Simulation summary

Formula & Symmetry & System & Method & Result \\
\hline
SnRb2As2 & #72 & (010)-oriented surface, terminated by Rb over As & r2SCAN+rVV10 & outer atoms move out from slab middle (Rb) 0.00 Å \\
FeLi2Br4 & #65 & (110)-oriented surface, terminated by a half layer of Li over 2 Br & r2SCAN+U & outer atoms move out from slab middle (Li) -0.68 Å \\
Co2Y3 & #58 & (010)-oriented surface, terminated by Y over Co, Y, Y and Co & DFT-r2SCAN & outer atoms move out from slab middle (Y) -0.20 Å \\
B2 CuSc & - & (111)-oriented surface, terminated by a half layer of Cu over Sc & DFT-r2SCAN & outer atoms move out from slab middle (Cu) -0.43 Å \\
L21 SnNbNi2 & - & (110)-oriented surface, terminated by SnNbNi2 over SnNbNi2 & DFT-r2SCAN & outer atoms move out from slab middle (Ni) -0.21 Å; outer atoms move out from slab middle (Nb) -0.07 Å; outer atoms move out from slab middle (Sn) 0.33 Å \\
RhBiO3 & #62 & (010)-oriented surface, terminated by a half layer of BiO over O & DFT-r2SCAN & outer atoms move out from slab middle (Bi) -0.28 Å; outer atoms move out from slab middle (O) -0.09 Å \\
GaFe3Ge2 & #191 & (0001)-oriented surface, terminated by a half layer of Ge over Fe3Ga & DFT-r2SCAN & outer atoms move out from slab middle (Ge) -0.01 Å \\
Sn3Te2S & #71 & (001)-oriented surface, terminated by Te over Sn & r2SCAN+rVV10 & outer atoms move out from slab middle (Te) 0.05 Å \\
TeO2 & #2 & (10-1)-oriented surface, terminated by O over Te & r2SCAN+rVV10 & outer atoms move out from slab middle (O) 0.00 Å \\
Rh4FeSi2 & #166 & (01-12)-oriented surface, terminated by a half layer of Fe over 2 Rh & DFT-r2SCAN & outer atoms move out from slab middle (Fe) 0.04 Å \\
HgP2 & #33 & (110)-oriented surface, terminated by Hg over HgP2 & DFT-r2SCAN & outer atoms move out from slab middle (Hg) -0.97 Å \\
BaRbPS4 & #62 & (100)-oriented surface, terminated by RbS2 over Ba & r2SCAN+rVV10 & outer atoms move out from slab middle (Rb) -0.29 Å; outer atoms move out from slab middle (S) 0.02 Å \\
LaAs2 & P21/c & (10-2) surface, ending in As over LaAs & r2SCAN+rVV10 & outer atoms move out from slab middle (As) -0.02 Å \\
IrSc3O & #63 & (100)-oriented surface, terminated by IrSc3O over IrSc3O & DFT-r2SCAN & outer atoms move out from slab middle (O) -0.27 Å; outer atoms move out from slab middle (Sc) -0.01 Å; outer atoms move out from slab middle (Ir) -0.39 Å \\
In3Th & #221 & (110)-oriented surface, terminated by a half layer of In over ThIn & DFT-r2SCAN & outer atoms move out from slab middle (In) -0.17 Å \\
ZnAlAsS & R3m & (11-20) surface, ending in ZnAlAsS over ZnAlAsS & DFT-r2SCAN & outer atoms move out from slab middle (Zn) -0.53 Å; outer atoms move out from slab middle (Al) -0.43 Å; outer atoms move out from slab middle (As) 0.34 Å; outer atoms move out from slab middle (S) -0.08 Å \\
CuAsO3 & #148 & (0001)-oriented surface, terminated by a half layer of As over 3 O & DFT-r2SCAN & outer atoms move out from slab middle (As) -0.55 Å \\
wolframite-type ScNbO4 & P2/c & (011) surface, ending in O over Sc & DFT-r2SCAN & outer atoms move out from slab middle (O) -0.03 Å \\
Ga6PdCe & #123 & (001)-oriented surface, terminated by a half layer of Ce over Ga & DFT-r2SCAN & outer atoms move out from slab middle (Ce) -0.42 Å \\
Hf6N5 & #12 & (001)-oriented surface, terminated by a half layer of N over 3 Hf & DFT-r2SCAN & outer atoms move out from slab middle (N) -0.24 Å \\
Cu2ZnSiTe3S & Cm & (010) surface, ending in Te over Cu & DFT-r2SCAN & outer atoms move out from slab middle (Te) 0.18 Å \\
MnCa3N3 & #63 & (001)-oriented surface, terminated by MnCa3N3 over MnCa3N3 & DFT-r2SCAN & outer atoms move out from slab middle (Ca) -0.01 Å; outer atoms move out from slab middle (Mn) -0.09 Å; outer atoms move out from slab middle (N) -0.07 Å \\
β-berlinite (AlPO4) & - & (10-12)-oriented surface, terminated by O over O & DFT-r2SCAN & outer atoms move out from slab middle (O) -0.11 Å \\
LaCa2SbO6 & #14 & (010)-oriented surface, terminated by O over O and O & DFT-r2SCAN & outer atoms move out from slab middle (O) -0.54 Å \\
trirutile Ta2CuO6 & - & (110)-oriented surface, terminated by 3 O over Cu2Ta4O6 & DFT-r2SCAN & outer atoms move out from slab middle (O) -0.04 Å \\
AgCr5S8 & P21/m & (001) surface, ending in Ag over 2 S & DFT-r2SCAN & outer atoms move out from slab middle (Ag) -0.17 Å \\
PaCl4 & #141 & (112)-oriented surface, terminated by Cl over Cl and Pa & r2SCAN+rVV10 & outer atoms move out from slab middle (Cl) -0.01 Å \\
BiSb3S6 & #11 & (001)-oriented surface, terminated by S over S and Sb & r2SCAN+rVV10 & outer atoms move out from slab middle (S) 0.00 Å \\
AlZn2Ni5 & #139 & (114)-oriented surface, terminated by AlZn2Ni5 over AlZn2Ni5 & DFT-r2SCAN & outer atoms move out from slab middle (Zn) 0.24 Å; outer atoms move out from slab middle (Al) 0.03 Å \\
CdMg & #51 & (101)-oriented surface, terminated by Cd over Mg & DFT-r2SCAN & outer atoms move out from slab middle (Cd) 0.00 Å \\
Ti6Sr2O13 & #12 & (100)-oriented surface, terminated by a half layer of O over Sr & r2SCAN+U & outer atoms move out from slab middle (O) -0.15 Å \\
2H-NiSrO3 & - & (11-20)-oriented surface, terminated by O over SrNiO & r2SCAN+U & outer atoms move out from slab middle (O) -0.12 Å \\